| Crystal | Space group | Theory | Elastic-constant Debye temperature TD [K] |
|---|---|---|---|
| yttrium scandium aluminum nitride YScAlN3 | Cm, no. 8 | GGA-PBEsol | 690.6 |
| Zn2Ge2AsSb3 | C2 | PET-OMat-S (machine-learned potential) | 239.0 |
| SrNiZnGe2 | F222 | r²SCAN | 328.7 |
| Ca-Pd-In compound Ca2PdIn | P4/mmm, no. 123 | GGA-PBEsol | 233.9 |
| Nb-Au-Al compound NbAuAl | I4mm, no. 107 | GGA-PBEsol | 319.2 |
| lanthanum yttrium antimonide LaY5Sb6 | C2/m, no. 12 | GGA-PBEsol | 257.6 |
| scandium zirconium iron silicide ScZrFeSi2 | C2/m, no. 12 | MACE-MPA-0 (machine-learned potential) | 512.5 |
| Ti2CPb | C2/m, no. 12 | HSE12s | 351.6 |
| V-Mo-Mn-Fe compound V4Mo2MnFe | Pmm2, no. 25 | r²SCAN | 505.3 |
| zinc copper oxide Zn3CuO4 | Pm-3m, no. 221 | GGA-PBEsol | 476.3 |
| cesium rubidium palladium hydride CsRb3Pd2H4 | Amm2, no. 38 | HSE | 149.9 |
| Sr-Zn compound SrZn3 | Pmmn, no. 59 | GGA-PBEsol | 251.9 |
| Cd-Y-Ag compound Cd2YAg | Imm2, no. 44 | GGA-PBEsol | 214.9 |
| Na4MoN2S2 | P-1 | PET-MAD-S 1.6 (machine-learned potential) | 290.4 |
| Ga4Si2TeSe | I-4 | HSE | 321.1 |
| zinc hafnium oxide ZnHf2O5 | Cmcm, no. 63 | MACE-MPA-0 (machine-learned potential) | 364.8 |
| La2Fe2P2N | C2/m, no. 12 | GGA-PBEsol | 428.8 |
| Ta-V-Fe compound TaVFe | Imma, no. 74 | HSE | 363.0 |
| Ta-V-Cu compound TaVCu | Cmmm, no. 65 | PET-OMAD-S (machine-learned potential) | 297.2 |
| Ti-Co-Al compound Ti4Co2Al5 | P2/m, no. 10 | GGA-PBEsol | 561.0 |
| NbVW2Si2C6 | Cm, no. 8 | PET-OMAD-S (machine-learned potential) | 402.4 |
| In-Pd-Sn-Bi compound InPd2SnBi | C2/m, no. 12 | GGA-PBEsol | 191.6 |
| Ta-Mo-Mn-Ru compound TaMo5Mn2Ru4 | I4mm, no. 107 | GGA-PBEsol | 365.1 |
| PdSnTeSe3 | P21 | PET-MAD-S 1.6 (machine-learned potential) | 147.8 |